Computed values

When a nearest-neighbor B_{Ga}–Vac_{Ga} pair in gallium nitride (charge -2, spin 1/2, about C1 symmetry, nucleus: Ga with 4 N at 1.93 to 2.00 Å, 2.0 Å from the atom with the most spin) is calculated with r²SCAN on HSE06 geometries (remark: the isotropic part lacks core polarization; in a test radical the isotropic part was over 25% off the all-electron value), the A_iso(⁶⁹Ga) is -98.1 MHz and the ⁶⁹Ga anisotropic hyperfine parameter b (A∥ = a + 2b) is -3.27 MHz.